Q: What does HSE06 hybrid DFT give for AlB2-type HfB2 (space group P6/mmm) (+2% axial strain in the [1-100] direction) (remark: without LO-TO splitting)?
A: The ω_max(Γ) is 826 cm-1.

Measurements on CuGaSe2 (chalcopyrite, I-42d) at ambient pressure find a highest zone-centre phonon of 273 cm⁻¹ (single crystal, E mode, Raman).
Task: estimate the r2SCAN+D3(BJ) result for CuGaSe2 (space group Pm) (0.5 GPa) (remark: without LO-TO splitting).
Answer: ω_max(Γ) 269 cm-1

Task: estimate the PET-MAD-S 1.6 (machine-learned potential) result for Y6WO12 (space group R-3) (under uniaxial strain of +2.4% in the [0001] direction, other dimensions fixed) (remark: without LO-TO splitting).
Answer: ω_max(Γ) 768 cm-1

Task: estimate the r2SCAN meta-GGA result for K2RbBiF6 (space group R3) ((11-20) in-plane biaxial strain of +3%) (remark: without LO-TO splitting).
Answer: ω_max(Γ) 421 cm-1